With r2SCAN+rVV10, we obtain for the reaction Al* + 3 F* + SiH4(g) → Al vacancy + AlHF2(g) + SiH3F(g) at a top Al atom (originally bonded to 6 F) on 6-fold site of α-AlF3(01-12) (1.92 nm² cell) (remark: this method missed its lab check on which materials etch) an overall reaction energy per atom removed of 6.23 eV.